Ag3 Cu3 Sn2 [#25] (+1.5% (100) biaxial strain) was studied in DFT-LDA (remark: doubtful), where its ΔE vs. the undeformed cell equals 2.126 meV atom⁻¹.

Ga2 In1 N3 [#36] (-0.5% [100] uniaxial strain) was studied in DFT (PBEsol), where its largest Ga–ligand distance in the first coordination shell equals 1.974 Å.

ordered Sn$_{0.75}$Ge$_{0.25}$O$_2$ [#71] was studied in DFT (PBE), where its unit-cell edge length a equals 6.320 Å, its b equals 6.715 Å, its c equals 6.732 Å, its theoretical density equals 6.472 g cm⁻³ and its average nearest-neighbor distance equals 1.992 Å.

Within DFT (PBEsol), Ge2 La1 Mg2 [#164] is found to have a theoretical density of 4.519 g cm⁻³, an average nearest-neighbor distance of 2.798 Å, a unit-cell edge length a of 4.462 Å, a c of 7.092 Å and a Mg-site bond length averaged over the 4 nearest neighbours of 2.746 Å.

Within DFT-LDA, ordered GeS$_{0.5}$Se$_{0.5}$ [#31] (+2.4% (010) biaxial strain) is found to have a ΔE vs. the undeformed cell of 7.202 meV atom⁻¹ and a ⟨σ$_∥$⟩ (tension positive) of 2.421 GPa.

Within MACE-MPA-0 (machine-learned potential), RuNiAgAl2 [I4mm] is found to have a polycrystalline shear modulus in the Voigt-Reuss-Hill approximation of 38.87 GPa, a VRH-averaged elastic modulus E of 103.7 GPa, a single-crystal elastic constant C11 of 120.7 GPa, a single-crystal elastic constant C12 of 105.3 GPa, a single-crystal elastic constant C13 of 84.59 GPa and a single-crystal elastic constant C33 of 149.8 GPa.

VMn2Tl [Fm-3m] was studied in r2SCAN meta-GGA (remark: doubtful), where its bulk modulus K equals 88 GPa.

P4 Pd1 Zn1 [#7] (-2% [001] uniaxial strain) was studied in DFT (PBEsol), where its largest P–ligand distance in the first coordination shell equals 2.418 Å and its ⟨ε$_⊥$⟩ equals 0.523 %.

Within DFT (PBE), B4 Nb2 Sc1 V1 [#1] (P1 configuration, 59% heteroatomic pairs) is found to have an E$_f$ of -0.68 eV atom⁻¹.

ordered Ga$_{0.6}$Al$_{0.4}$P$_{0.6}$As$_{0.4}$ [#160] was studied in DFT-LDA, where its calculated E$_g$ (direct) equals 1.207 eV.

Within DFT (PBE), gamma′-Fe$_4$C is found to have a density of states N(E) averaged over approximately E$_F$ ± 0.2 eV of 0.988 states/eV per atom, a DOS spin polarization near E$_F$ of -73.38 % and a largest single-site spin moment (m$_{max}$) of 3.007 μB.

Within DFT (PBEsol), Ba2 O6 Sn1 Zr1 [#123] (-3% [001] uniaxial strain) is found to have a ΔE vs. the undeformed cell of 12.27 meV atom⁻¹ and a σ (uniaxial, tension positive) of -9.238 GPa.

Al5 As5 In2 Sb2 [#160] was studied in PET-OMAD-S (machine-learned potential), where its polycrystalline shear modulus in the Voigt-Reuss-Hill approximation equals 24.68 GPa and its VRH-averaged elastic modulus E equals 64.64 GPa.

Within DFT (PBEsol), ordered Sn$_{0.6}$Si$_{0.4}$ [#160] (remark: without LO-TO splitting) is found to have a highest-frequency Γ mode without LO–TO splitting of 438 cm^-1.

Hf2ZrTi2N5 [Imm2] was studied in DFT (PBE), where its atomic volume equals 11.0 Å³ per atom.

Within r2SCAN meta-GGA, O3 Pb1 V1 [#99] (nonmagnetic calculation) (remark: doubtful: it includes the strain energy of another functional's geometry) is found to have an energy relative to the ferromagnetically initialized configuration of 227.0 meV per V atom.